r2SCAN+rVV10 gives an Au3Sn2Sb(0001) slab (P6_3/mmc, No. 194) a surface energy of 0.56 J/m2. DFT-r2SCAN gives CaThNb2O8 (C2, No. 5) a magnetic moment of 0.00 μB/atom. r2SCAN+rVV10, harmonic predicts that Cd2TeSe (I-42d, No. 122) (element: Te) has a root-mean-square displacement of Te along one axis at 298 K by r2SCAN with dispersion forces of 0.133 Å. Boltzmann equation in PET-MAD, on a structure that the potential relaxed and DFT didn't gives Ag2BeSnTe4 (I-42m, No. 121) (temperature: 300) a mean lattice thermal conductivity at 300 K by the Boltzmann equation in a learned potential of 3.04 W/(m K), a lattice thermal conductivity in its best direction at 300 K by the Boltzmann equation in a learned potential of 3.19 W/(m K), a lattice thermal conductivity in its worst direction at 300 K by the Boltzmann equation in a learned potential of 2.73 W/(m K), a ratio of the best direction's lattice thermal conductivity to the worst's at 300 K by the Boltzmann equation in a learned potential of 1.17, a mean lattice thermal conductivity with one isotope of each element at 300 K by the Boltzmann equation in a learned potential of 3.07 W/(m K) and a mean width of the phonons, as a share of their frequency, at 300 K by the Boltzmann equation in a learned potential of 1.81 %.